{"compound": "MoWSeTe3", "space_group": "P3m1, trigonal", "system": "neutral Li_i, calculated in a cell of 24 atoms", "method": "rev-vdW-DF2", "largest shift of a host atom [Å]": 0.096}
{"compound": "TaMoS2Te2", "space_group": "P-6m2", "system": "neutral Cu interstitial, 24-atom cell", "method": "PBE+D3(BJ)", "largest shift of a host atom [Å]": 0.365}
{"compound": "NaMgAs", "space_group": "P4/nmm", "system": "neutral As interstitial, under -2.4% of biaxial strain in the (001) plane, 24-atom cell", "method": "DFT-PBE", "largest shift of a host atom [Å]": 0.935}
{"compound": "Al5Mo", "space_group": "P6_322, hexagonal", "system": "neutral H_i, calculated in a cell of 36 atoms", "method": "DFT-r2SCAN", "largest shift of a host atom [Å]": 0.081}
{"compound": "InAlO3", "space_group": "P63/mmc", "system": "neutral In interstitial, 30-atom cell", "method": "DFT-PBEsol", "largest shift of a host atom [Å]": 1.186}
{"compound": "eta-Hf3N2", "space_group": "R-3m", "system": "neutral N interstitial, 35-atom cell", "method": "DFT-r2SCAN", "largest shift of a host atom [Å]": 0.076}
{"compound": "PtSnSSe3", "space_group": "Pm, monoclinic", "system": "neutral O_i, calculated in a cell of 24 atoms", "method": "rev-vdW-DF2", "largest shift of a host atom [Å]": 0.383}
{"compound": "GaScN2", "space_group": "P3m1, trigonal", "system": "neutral Li_i, calculated in a cell of 36 atoms", "method": "DFT-PBEsol", "largest shift of a host atom [Å]": 0.145}
{"compound": "In2SeS", "space_group": "P-6m2", "system": "neutral Se interstitial, under +0.8% of biaxial strain in the (0001) plane, 32-atom cell", "method": "PBE+D3(BJ)", "largest shift of a host atom [Å]": 1.350}
{"compound": "cubic BAs", "system": "neutral As_i, calculated in a cell of 32 atoms", "method": "DFT-r2SCAN", "largest shift of a host atom [Å]": 1.147}
{"compound": "face-centered cubic Ir", "system": "neutral Ir_i, calculated in a cell of 27 atoms", "method": "DFT-PBEsol", "largest shift of a host atom [Å]": 0.371}
{"compound": "Mo2W2Se5Te3", "space_group": "Cm, monoclinic", "system": "neutral W_i, calculated in a cell of 24 atoms", "method": "rev-vdW-DF2", "largest shift of a host atom [Å]": 1.168}